Simulation summary

- Sr3SiO5 (11-20) in P63mc: r²SCAN γ_surf 1.13 J/m2